We ran LAK on r²SCAN geometries on an In atom (bonded to 6 O; 2.63 Å from the defect) at interstitial H (charge +1; as a hydroxyl; nearest metals Zn at 2.5 Å, Zn at 2.5 Å, Zn at 2.5 Å, In at 2.6 Å and Zn at 3.1 Å) in a-In–Ga–Zn–O with cation ratio In:Ga:Zn = 1:3:6 (remark: such values missed their lab check, which had only other elements; a learned potential made the glass) and found that its ¹¹⁵In quadrupolar coupling constant C_Q is -184 MHz.
When an In atom (bonded to 5 O; 3.90 Å from the defect) at interstitial H (charge -1; as H on metal; nearest metals Ga at 1.7 Å, In at 2.0 Å, In at 2.4 Å, In at 3.2 Å and Ga at 3.4 Å) in a-InGaZnO4 (low density, 4.75 g/cc) is calculated with HSE06 on r²SCAN geometries (remark: such values missed their lab check, which had only other elements; a learned potential made the glass; usually not the lowest form at this charge), the ¹¹⁵In quadrupolar coupling constant C_Q is -191 MHz.
We ran HSE06 on r²SCAN geometries on an In atom (bonded to 5 O; 3.82 Å from the defect) at interstitial H (charge -1; as H on metal; nearest metals Zn at 1.8 Å, In at 1.9 Å, Zn at 2.4 Å, In at 3.3 Å and Zn at 3.4 Å) in a-In–Ga–Zn–O with cation ratio In:Ga:Zn = 2:1:2 (remark: such values missed their lab check, which had only other elements; a learned potential made the glass; usually not the lowest form at this charge) and found that its ¹¹⁵In quadrupolar coupling constant C_Q is 201 MHz.
We ran HSE06 on r²SCAN geometries on an In atom (with a share of the trapped electrons; neighbours O at 2.05, 2.16, 2.20, 2.31 and 2.42 Å; nearest metal Zn at 2.98 Å; 2.14 Å from the defect) at an O vacancy holding one H (charge -1; as H on metal; the missing O was bonded to 1 In, 1 Ga and 2 Zn; nearest metals In at 1.4 Å, In at 2.1 Å, In at 2.1 Å, Zn at 3.0 Å and Ga at 3.4 Å) in amorphous In-Ga-Zn oxide (In:Ga:Zn = 4:2:3) (remark: such values missed their lab check, which had only other elements; a learned potential made the glass; metals trap two of the electrons, and in HSE06 such forms are almost never as stable as charge +1) and found that its ¹¹⁵In quadrupolar coupling constant C_Q is -227 MHz and its quadrupole asymmetry parameter η is 0.34.